According to DFT-PBEsol, Mg2PdAu3Zn10 (Cm) has a V/N of 15.5 Å³/atom.